Si3Ge2 (R-3m, no. 166) by optB88-vdW => volume 18.3 Å³/atom